First-principles data

ordered In0.8Al0.2N in #44 / PET-MAD-S 1.6 (machine-learned potential) / formation energy -0.38 eV/atom
AuCuSi2Sr in #119 / MS0 / formation energy -0.37 eV/atom
Ge5SSeTe3 in R3m / BEEF-vdW / formation energy -0.10 eV/atom
arsenopyrite-type AsFeTe / DFT-PBEsol / formation energy -0.34 eV/atom
As3BGa4Sb2 in #8 / PET-OMat-S (machine-learned potential) / formation energy -0.11 eV/atom
BeMgTe4Zn2 in #111 / DFT-PBEsol / formation energy -0.46 eV/atom
AsCoPd in #216 / DFT-HSE06 (remark: doubtful: a missing or small moment may come from starting with too little spin, or none) / formation energy -0.01 eV/atom
LiPt5 in #123 / MS1 / formation energy -0.15 eV/atom
In3GaTeSeS2 in Cm / SCAN (remark: doubtful: it includes the strain energy of another functional's geometry) / formation energy -0.58 eV/atom
ordered In0.8Al0.2Bi in #82 / DFT-HSE06 (remark: doubtful: it includes the strain energy of another functional's geometry) / formation energy -0.06 eV/atom
TiFeNiSi2 in I-4m2 / RPA@r2SCAN / formation energy -0.43 eV/atom
Cd3S2Se in #31 / PET-OMAD-S (machine-learned potential) / formation energy -0.61 eV/atom
ordered BeZn2STe0.5Se1.5 in #5 / SevenNet-l3i5+D3(BJ) (machine-learned potential) / formation energy -0.69 eV/atom
Nb4Ni in #69 / DFT-HSE06 / formation energy -0.03 eV/atom
AgHg2Cu3 in P-3m1 / r2SCAN+SOC / formation energy 0.10 eV/atom
C3Ta2Ti in #71 / rev-vdW-DF2 / formation energy -0.83 eV/atom